PBEsol predicts that the band of the bend of OH bonded to Hf and Si (mixed with the Si-O stretch of OH bonded to Si; bend of OH bonded to Si; the higher in wavenumber of 2 such; 2 modes per cell) at the reacting site before the step Hf-O-H* + ZnEt2 → Hf-O-ZnEt* + C2H6 (earlier: HfCl4 binds at O-H and loses Cl as HCl, then H2O replaces the grafted group's Cl with OH, releasing HCl (three times)) on hydroxylated (101) face of α-cristobalite SiO$_2$ with 4.9 OH nm⁻² present as single silanols (1.6 nm² cell) (remark: not checked against measurements; rough, from few k-points) has an IR band intensity per simulation cell (sum over both field directions parallel to the surface) of 430 km/mol.